{"formula": "Sc3NiIr2Sn3", "sg": "P-62m", "xc": "r²SCAN", "Sc 3d projected DOS at the Fermi level (states/eV per Sc atom)": 0.23, "Ni 3d projected DOS at the Fermi level (states/eV per Ni atom)": 0.10, "Ir 5d projected DOS at the Fermi level (states/eV per Ir atom)": 0.16, "Sn 5s projected DOS at the Fermi level (states/eV per Sn atom)": 0.007, "Sn 5p projected DOS at the Fermi level (states/eV per Sn atom)": 0.14}
{"formula": "Sr2CuAu3Sn4", "sg": "P-4m2", "xc": "r²SCAN", "mean Sr Bader volume [Å3]": 20.2, "mean Cu Bader volume [Å3]": 18.5, "mean Au Bader volume [Å3]": 28.6, "mean Sn Bader volume [Å3]": 25.0}
{"formula": "RbPrHP3O10", "sg": "P-1", "xc": "r²SCAN", "bulk modulus K [GPa]": 38}
{"formula": "Cs2TlBi", "sg": "P2_1/m", "xc": "r2SCAN+rVV10 shifted to the HSE06 gap", "refractive index at 42° from [001] at a wavelength of 589 nm": 2.34, "refractive index at 589 nm for light polarized along b": 3.60, "n(589 nm) at 22° from the a axis": 3.48}